DFT results

Compound & Case & Method & Remark & d(B–C) between the attacked and leaving atoms [Å] & B–H distance (attacked atom to the molecule's attacking atom) [Å] & Interatomic distance between the reacting molecule's attacking H and the migrating H [Å] & C···H distance (leaving atom to transferred atom) [Å] \\
\hline
amorphous SiBCN with 8% H (modelled as Si28B24N54C8H10) & reaction B-C + H2 → B-H + H-C of one molecule with one B-C bond, at one 1.55 Å bond picked as typical, with the attacked B bonded to 2 N and 1 C, and the leaving C to 2 B and 2 Si at angles of 99°, 111° and 118° to the bond, in the product & r2SCAN+rVV10 & the glass is a bond-switching model & 2.60 & 1.20 & 2.32 & 1.06 \\